Q: What does r2SCAN give for the (10-10) face of Ga5AlN6 (P31m, no. 157) (t_film = 4.8 Å)?
A: The electron affinity is 4.09 eV.

Q: What does PBE+D3(BJ) give for a sheet of Sb4Se3Te3 (Pm) (1 layer) (remark: doubtful)?
A: The electron affinity is 4.64 eV.

Q: What does PBE0@PBE give for the (0 0 1) face of zabuyelite (Li2CO3) (t_film = 5.8 Å)?
A: The electron affinity is 0.46 eV.

Task: estimate the PBEsol result for the (1 1 0) face of ordered In0.5Ga0.5P (Pmn21, no. 31) (t_film = 3.6 Å).
Answer: electron affinity 4.39 eV